DFT results

Formula & Case & Functional & Remark & Result \\
\hline
clean wurtzite ZnO(10-10) slab & ordered monolayer of the amine C4H11N (R-NH2 → RNH2*, R = butyl) & r2SCAN+rVV10 on rev-vdW-DF2 geometries & this kind of calculation missed its lab check & surface density that minimises the energy per adsorbed molecule (2.98, 3.98 and 4.47 compared) 2.98 molecules/nm² \\
bare monoclinic ZrO2(-111) & ordered monolayer of the phosphonic acid C7H9O3P (R-PO(OH)2 → RPO3H* + H*, R = benzyl, H* on a surface anion) & rev-vdW-DF2 & this kind of calculation missed its lab check; at one density or more, a proton has passed between the heads, so the equation gives their average form; at one density or more, protons moved, so the layer isn't quite the equation's product & optimal packing density in terms of energy per molecule, comparing 2.25 and 4.51 2.25 molecules/nm² \\
clean platinum (111) surface & ordered monolayer of the phosphonic acid C6H2F5O3P (R-PO(OH)2 → RPO3H* + ½ H2, R = pentafluorophenyl) & BEEF-vdW on rev-vdW-DF2 geometries & this kind of calculation missed its lab check; at one density or more, includes a rearrangement of the surface & surface density that minimises the energy per adsorbed molecule (3, 3.75 and 4.28 compared) 3.75 molecules/nm² \\
bare β-Ga2O3(010) & ordered monolayer of the sulfonic acid C6H6O3S (R-SO3H → RSO3* + H*, R = phenyl, H* on a surface anion) & optB88-vdW on rev-vdW-DF2 geometries & this kind of calculation missed its lab check & surface density that minimises the energy per adsorbed molecule (1.46, 2.91 and 4.37 compared) 1.46 molecules/nm² \\
clean rhodium (111) surface & ordered monolayer of the phosphonic acid C7H9O3P (R-PO(OH)2 → RPO3H* + ½ H2, R = benzyl) & BEEF-vdW on rev-vdW-DF2 geometries & this kind of calculation missed its lab check & surface density that minimises the energy per adsorbed molecule (3.22, 4.02 and 4.6 compared) 3.22 molecules/nm² \\
unpassivated (110) face of rutile-structured GeO2 & ordered monolayer of the alcohol C10H5F17O (R-OH → RO* + H*, R = 1H,1H,2H,2H-perfluorodecyl, H* on a surface anion) & BEEF-vdW on rev-vdW-DF2 geometries & this kind of calculation missed its lab check; sensitive to the slab's thickness; at one density or more, protons moved, so the layer isn't quite the equation's product & surface density that minimises the energy per adsorbed molecule (2.24, 2.8 and 3.74 compared) 2.80 molecules/nm² \\
unpassivated (110) face of rutile-structured SnO2 & ordered monolayer of the phosphonic acid C8H19O3P (R-PO(OH)2 → RPO3H* + H*, R = octyl, H* on a surface anion) & optB88-vdW on rev-vdW-DF2 geometries & this kind of calculation missed its lab check; sensitive to the slab's thickness; at one density or more, not every molecule is bonded to the surface; at one density or more, a proton has passed between the heads, so the equation gives their average form; at one density or more, protons moved, so the layer isn't quite the equation's product & surface density that minimises the energy per adsorbed molecule (2.33, 3.11 and 4.66 compared) 2.33 molecules/nm² \\
bare Cu(100) & ordered monolayer of the sulfonic acid C4H10O3S (R-SO3H → RSO3* + ½ H2, R = butyl) & r2SCAN+rVV10 on rev-vdW-DF2 geometries & this kind of calculation missed its lab check & surface density that minimises the energy per adsorbed molecule (3.94, 4.51 and 5.26 compared) 4.51 molecules/nm² \\